Computed values

r²SCAN predicts that non-crystalline Al24.2Hf11.3Si4.8O41.8N17.9 (remark: a learned potential made the glass) has a static relative permittivity ε_r of 11.2.